interstitial Zn in amorphous Ta4N5, atom relaxed after insertion at the largest voids, unweighted mean over sites
functional: r²SCAN
remark: not checked against measurements; a learned potential made the glass; the glass settled further at some sites
dissolution energy relative to bulk Zn: 1.10 eV

Si28B6P4O75 model of BPSG with three B and two P for every 14 Si, one CH4 molecule, lowest-energy interstitial site of one cell, centre 2.88 Å from the nearest pristine host atom, shortest contact with the host H···O 2.61 Å
functional: r²SCAN on r²SCAN+rVV10 geometries
remark: not checked against measurements; the glass is a bond-switching model
insertion energy (from the gas phase, negative when bound): 0.05 eV

HfB2 (space group P6/mmm, hexagonal), Cu_i
functional: optB86b-vdW on r²SCAN geometries
remark: not checked against measurements; may not be converged with the cell's size; it pushes an atom of B off its site
dissolution energy of Cu, referenced to bulk Cu: 7.22 eV

interstitial Cu in amorphous Zn2SiO4, charge state +2, EF at midgap, averaged over the lowest-energy site of each cell
functional: r²SCAN+rVV10 on r²SCAN geometries
remark: not checked against measurements; a learned potential made the glass
dissolution energy relative to bulk Cu: 0.52 eV
solution energy referenced to the isolated Cu atom: -3.62 eV

Ti2N (space group P42/mnm, tetragonal), Ru_N, rich limits from the elemental reference phases or the onset of spontaneous vacancy formation, neglecting secondary compound phases
functional: PBEsol on r²SCAN geometries
remark: not checked against measurements
defect formation energy of dissolved Ru, Ti-rich chemical potentials, bulk Ru reference: 3.15 eV
defect formation energy of dissolved Ru, N-rich chemical potentials, bulk Ru reference: 7.57 eV

AlTiN2 (space group I41/amd, tetragonal), Ni_N, atomically ordered alloy
functional: optB86b-vdW on r²SCAN geometries
remark: not checked against measurements
E_sol(Ni) vs. bulk Ni and N2: 6.83 eV

NbN (space group P-6m2, hexagonal), Ru_N
functional: PBEsol on r²SCAN geometries
remark: not checked against measurements; may not be converged with the cell's size
E_sol(Ru) vs. bulk Ru and N2: 10.10 eV

Ti5Si3 (space group P63/mcm, hexagonal), Zn_Ti, most stable of the symmetry-inequivalent sites
functional: r²SCAN
remark: not checked against measurements
defect formation energy of dissolved Zn, chemical potentials fixed by bulk Zn and bulk Ti: 1.83 eV